First-principles data

Compound; Symmetry; System; Method; Remark; Result
*AlH2Cl → *AlH2 + *Cl on the Al/Ru-terminated RuAl(110) facet; -; -; r2SCAN+rVV10//rev-vdW-DF2; "the same calculation in rev-vdW-DF2 missed its lab check; the slab's lower magnetic state isn't used"; "activation barrier from the adsorbed reactant 1.16 eV; energy of the transition state relative to the gas-phase reactant -3.18 eV"
zinc-blende ZnSe; F-43m; Li on Zn's site next to Li on Zn's site, charge 0, atom: Li with 3 Se at 2.43 to 2.45 Å, part of the defect; PBEsol ΔSCF on r2SCAN geometries; such values missed their lab check, which had only other elements; core-level Li 1s binding-energy shift (relative to Li on Zn's site at charge -1) 1.06 eV
HfO2; Pca21; La on Hf's site next to Mg on Hf's site, in its lowest form at each charge; r2SCAN meta-GGA; "the supercell may bias an open shell's anisotropy; not checked against measurements"; "lowest principal value of the elastic dipole (positive if it expands the crystal) (charge 0) 4.0 eV; middle principal value of the elastic dipole (positive if it expands the crystal) (charge 0) 22.4 eV; highest principal value of the elastic dipole (positive if it expands the crystal) (charge 0) 29.0 eV"
clean Ag(111); -; ordered monolayer of the sulfonic acid C12H26O3S (R-SO3H → RSO3* + ½ H2, R = dodecyl), 3.47 molecules per nm², 1 per cell; rev-vdW-DF2; "this kind of calculation missed its lab check; such tilts were far too large"; tilt of the tails from the surface normal 51 degrees
SiO2 on Si0.75Ge0.25(110) strained to Si; -; "Si atom (bonded to 4 Si at 2.35 to 2.42 Å; 1.3 Å from the defect's centre; 0.5 Å into the Si0.75Ge0.25 from the interface) at an O vacancy (charge 0; 0.6 Å into the amorphous SiO2 from the interface) in a stack"; HSE06 hybrid DFT; one small model of the interface; intrinsic-atomic-orbital (IAO) charge of Si (ground state) -0.18 e
w-AlN; -; Sc at the Al position adjacent to interstitial H, net spin 0 μB at charge +1 and 1 μB at charge 0, in a metastable form at charge +1; HISS; "one charge is never the lowest (negative U); such values missed their lab check"; "relaxation energy (charge +1, from the geometry of charge 0) 4.07 eV; relaxation energy (charge 0, from the geometry of charge +1) 1.45 eV"
rearranged form of amorphous InGaZnO4 with OH, then modified (added HCl: 0.9 per nm²); -; recoil ejection of InCl from the surface, kick along the outward normal to the group InCl as a whole, which has 5 In-O bonds to the surface and whose In lies 1.94 Å below the highest atom, 1.16 nm² cell at 0 K; r2SCAN molecular dynamics; "not checked against measurements; a learned potential made the glass"; "outward kinetic energy left to the InCl(OH)2 once it has escaped (estimated after a recoil of 10.63 eV) 1.02 eV; outward kinetic energy left to the InCl(OH)2 once it has escaped (estimated after a recoil of 11.69 eV) 1.99 eV"
amorphous SiO_x network with stoichiometry x = 1.75 (represented by Si40O70); -; reaction Si-Si + NH3 → Si-NH2 + H-Si of one molecule with one Si-Si bond, at one 2.3 Å bond picked for a low product, with the attacked Si bonded to 3 O and 1 Si, and the leaving Si to 3 O and 1 Si at angles of 110°, 110° and 111° to the bond; r2SCAN on r2SCAN+rVV10 geometries; "barely checked against measurements; the glass is a bond-switching model; other bonds change too; probably about 0.2 eV too low, to judge by coupled cluster on molecules"; "transition-state energy (relative to the free gas and the empty glass) 2.43 eV; activation barrier (from the molecule's lowest state beside the bond) 2.28 eV"